{"formula": "CH3C(C)CH adsorbed on Ru(0001)", "xc": "RPBE//rev-vdW-DF2", "remark": "the same calculation in rev-vdW-DF2 missed its lab check", "formation energy (against CH4(g) and H2(g)) [eV]": 4.30}
{"formula": "COOH(ads) on Mo(111)", "xc": "RPBE//rev-vdW-DF2", "remark": "the same calculation in rev-vdW-DF2 missed its lab check", "formation energy (against H2O(g), CH4(g) and H2(g)) [eV]": 1.34}
{"formula": "F_O in a-InGaZnO₄ (cooling rate 3 K/ps)", "case": "at an O site originally bonded to Zn at 1.97 Å, In at 2.10 Å, In at 2.27 Å, In at 2.45 Å, Fermi level at the conduction band minimum, against ½F2 and ½O2", "xc": "HSE", "remark": "a learned potential made the glass; not checked against measurements; one site in one model", "formation energy (charge +1) [eV]": -1.29}
{"formula": "CH₃C(CH₂)(CH₃)NH₂(ads) on Rh(111)", "xc": "RPBE//rev-vdW-DF2", "remark": "the same calculation in rev-vdW-DF2 missed its lab check", "formation energy (against CH4(g), NH3(g) and H2(g)) [eV]": 3.66}